Simulation summary

Crystal & System & Theory & Remark & Result \\
\hline
reaction Si2H6* → 2 SiH3* on Si-terminated C54-TiSi2(111) precovered with 5.9 I per nm² & slab area 1.36 × 10⁻¹⁴ cm² per cell & harmonic transition-state theory on RPBE//rev-vdW-DF2 & the layer has a lower arrangement that the search missed; the saddle has no imaginary mode on a rigid slab; the surface itself rearranges; the layer rearranges into a higher form than its reference, and a lower one may exist; the reactant is unbound in this method, so this means little & base-10 logarithm of the forward reaction rate constant in s⁻¹ at 200 °C -11.4; base-10 logarithm of the forward reaction rate constant in s⁻¹ at 300 °C -7.8; base-10 logarithm of the forward reaction rate constant in s⁻¹ at 400 °C -5.2 \\
SnF$_{4}$ (001) surface & reaction Sn* + 4 F* + Hacnac(g) → Sn vacancy + SnF3(acnac)(g) + HF(g) (acnac = 4-iminopent-2-en-2-olate) at a top Sn atom (originally bonded to 6 F), periodic surface cell, 1.65 nm² in area & HSE06-D3(BJ)//r2SCAN+rVV10 & r2SCAN+rVV10 missed its lab check on which materials etch & overall reaction energy, normalized per atom removed 3.36 eV \\